* Si5CGe4 in I-4m2, +2.4% shear strain between [110] and [001]: GFN1-xTB (tight binding) E<sub>strain</sub> 1.939 meV atom⁻¹, shear stress 1.285 GPa
* LiMgLaPd2 in I-4m2, -0.8% uniaxial strain along [100]: DFT (r2SCAN) c-axis lattice parameter 12.71 Å, ρ 6.241 g/cm³, nearest-neighbor distance averaged over all atoms 2.786 Å, shortest La–X distance (X in the first shell) 3.143 Å, longest La–X distance (X = first-shell neighbor) 3.144 Å, strain averaged over the two transverse directions 0.268 %
* Nb<sub>3</sub>TaAs<sub>2</sub>P<sub>2</sub> in No. 8: N12 volume 15.9 Å³ per atom
* Mg6ZrO8 in Fm-3m: hybrid DFT (HSE06) calculated E<sub>g</sub> (direct) 6.299 eV